DFT results

MS-PBEl predicts that hafnium substituting for titanium in hexagonal Ti₂PtCuAl₂ [P6̄m2, no. 187] (1 out of 16) (remark: doubtful: the cells may differ in a second way, such as a distortion that only some of them made, so their differences needn't come from the stated change) has a DOS within ~0.4 eV of EF of 0.681 states/eV per atom.